When ZrTiGe2O8 (space group I-4) is calculated with r2SCAN meta-GGA (remark: doubtful: two programs disagree under PBEsol), the birefringence (extraordinary less ordinary index) is -0.092.
We ran optB88-vdW on Co2GaGe (space group Fm-3m) (remark: without LO-TO splitting) and found that its highest zone-center phonon is 202 cm⁻¹.
We ran PBEsol+D3 on Cs2NaAuO (space group P4/mmm) (remark: doubtful) and found that its hole mass (harmonic mean over directions) is 1.081 m_e.
When Zn2La2CuAgP4 (space group No. 8) is calculated with GGA-PBEsol (remark: doubtful: the gap is so narrow that the bands may be crossed or inverted), the calculated smallest direct gap is 0.160 eV.
When Be3CdSe2Te2 (space group No. 42) is calculated with MACE-MPA-0 (machine-learned potential), the formation energy is -0.50 eV per atom.
When SrNi2In3 (space group No. 191) is calculated with BLYP, the density of states within about 0.2 eV of the Fermi level is 0.757 states/eV per atom.
When Ti3Cu3SiGe2 (space group No. 189) is calculated with r²SCAN+D3(BJ), the density of states within about 0.2 eV of the Fermi level is 0.706 states/eV per atom.
We ran GGA-PBEsol on K2AgLiTeSe (space group No. 24) (remark: without LO-TO splitting) and found that its highest zone-center phonon is 305 cm⁻¹.
When KRbAl2Si2 (space group No. 99) is calculated with r2SCAN meta-GGA, the volume is 26.2 Å³ per atom.
When BaAu2PbTe4 (space group No. 23) is calculated with r2SCAN meta-GGA, the density is 7.228 g/cm³, the mean distance to the nearest neighbour is 2.779 Å, the lattice constant a is 7.467 Å, the lattice constant b is 8.590 Å, the lattice constant c is 8.947 Å and the mean distance from the Pb site to its 4 nearest neighbours is 2.895 Å.
When ordered BeS0.2Te0.8 (space group No. 160) (+2% biaxial (10-10) strain at constant perpendicular cell length) is calculated with r2SCAN meta-GGA, the calculated band gap is 2.05 eV.
When Li2ZnGeTe4 (space group No. 121) is calculated with GGA-PBEsol, the lowest optical phonon at the zone centre (negative if imaginary) is 44.98 cm⁻¹.
When NiAu3 (space group P4/mmm) is calculated with OFR2, the density of states within about 0.2 eV of the Fermi level is 0.611 states/eV per atom.
When Li2TeIBr5 (space group No. 8) (+1% [100] uniaxial strain) is calculated with rVV10 (remark: without LO-TO splitting), the highest zone-center phonon is 262 cm⁻¹.
When YRu2In2C (space group No. 123) is calculated with optPBE-vdW, the volume is 18.1 Å³ per atom.
We ran r2SCAN meta-GGA on Sc5TiIn2N2 (space group No. 139) and found that its formation energy is -1.22 eV per atom.
We ran GGA-PBEsol on KAuTe2 (space group P4/mbm) and found that its elastic constant C33 is 78.36 GPa, its elastic constant C44 is 6.99 GPa, its Poisson's ratio (Hill average) is 0.295, its longitudinal speed of sound in a polycrystal is 2.257 km/s, its transverse speed of sound in a polycrystal is 1.218 km/s and its elastic Debye temperature is 126.7 K.
When W2MoS4Se2 (space group No. 187) is calculated with rVV10, the volume is 20.0 Å³ per atom.
We ran r2SCAN meta-GGA on NiCu2Sn4 (space group No. 12) and found that its density of states within about 0.2 eV of the Fermi level is 0.327 states/eV per atom.
When rhombohedral YOF (space group No. 166) is calculated with GGA-PBEsol, the highest zone-centre vibration of the computed cell is 563.5 cm⁻¹.
We ran DD-RSH-CAM on Zr3SeS5 (space group R3) (+0.5% biaxial strain in the (0001) plane) and found that its calculated smallest direct gap is 2.319 eV.
We ran DFT-LDA on KAlSe2 (space group No. 122) and found that its hole mass (harmonic mean over directions) is 0.606 m_e, its elastic constant C11 is 76.45 GPa, its elastic constant C12 is 27.07 GPa, its elastic constant C13 is 21.69 GPa, its elastic constant C33 is 26.00 GPa and its elastic constant C44 is 15.26 GPa.
We ran BLYP on BaSr3Au4Sb4 (space group No. 12) and found that its formation energy is -0.98 eV per atom.
When CoIn2 (space group No. 123) is calculated with r²SCAN+rVV10, the formation energy is 0.04 eV per atom.